When tetragonal Ga2In (I4/mmm) (+3% uniaxial strain along [100]) is calculated with HSEsol (remark: doubtful: differences from other cells or methods may come from unequal k-meshes, smearings or other settings), the strain energy E_s is -2.171 meV atom⁻¹ and the applied uniaxial stress (σ > 0 for tension) is -1.084 GPa. We ran GFN1-xTB (tight binding) on monoclinic ordered In0.8Al0.2N (Cm) (-1.5% biaxial strain in the (001) plane, other dimensions held) and found that its strain energy E_s is 4.262 meV atom⁻¹ and its average in-plane stress (tensile positive) is -2.920 GPa. We ran GFN1-xTB (tight binding) on rock-salt TiC (Fm-3m) (+1% uniaxial strain along [110]) and found that its strain energy E_s is 1.119 meV atom⁻¹ and its applied uniaxial stress (σ > 0 for tension) is 3.472 GPa. We ran PET-OMAD-S (machine-learned potential) on tetragonal V4W (I4/m) (+2% biaxial strain in the (001) plane, other dimensions held) and found that its strain energy E_s is 13.04 meV atom⁻¹ and its average in-plane stress (tensile positive) is 7.449 GPa. When orthorhombic ScLaO2Se (Cmcm) (+2.4% uniaxial strain along [100]) is calculated with DFT-r2SCAN, the strain energy E_s is 4.286 meV atom⁻¹ and the applied uniaxial stress (σ > 0 for tension) is 3.306 GPa. When monoclinic C13H11Br2N2Sb (Cm) (+1% biaxial strain in the (001) plane) is calculated with DFT-r2SCAN, the strain energy E_s is 0.115 meV atom⁻¹ and the average in-plane stress (tensile positive) is 0.088 GPa. When orthorhombic Co6WTa (Pmm2) (+2% biaxial strain in the (001) plane, other dimensions held) is calculated with PET-OMat-S (machine-learned potential), the strain energy E_s is 15.46 meV atom⁻¹ and the average in-plane stress (tensile positive) is 9.980 GPa. When tetragonal hafnium germanate (HfGeO4) (I4_1/a) (+6.75% shear strain between [110] and [001]) is calculated with PET-OMAD-S (machine-learned potential), the strain energy E_s is 10.69 meV atom⁻¹ and the σ_shear is 4.788 GPa. We ran PET-OMat-S (machine-learned potential) on tetragonal Pd3Y2Zn (P4/mmm) (-1% biaxial strain in the (001) plane) and found that its strain energy E_s is 1.226 meV atom⁻¹ and its average in-plane stress (tensile positive) is -1.026 GPa. We ran PET-MAD-S 1.6 (machine-learned potential) on Pd2CoSn4 (C2/m) (+1.5% biaxial strain in the (001) plane) and found that its strain energy E_s is 2.962 meV atom⁻¹ and its average in-plane stress (tensile positive) is 1.370 GPa. When tetragonal lead iron tantalate (Pb2FeTaO6) (P4/mmm) (-3.6% biaxial strain in the (110) plane, other dimensions held) is calculated with SevenNet-0 (machine-learned potential) (remark: not the ground state), the strain energy E_s is 38.45 meV atom⁻¹ and the average in-plane stress (tensile positive) is -14.60 GPa. We ran PET-OMAD-S (machine-learned potential) on orthorhombic Pd3PtNb2 (Pmm2) (-0.75% biaxial strain in the (100) plane) and found that its strain energy E_s is 1.804 meV atom⁻¹ and its average in-plane stress (tensile positive) is -2.502 GPa.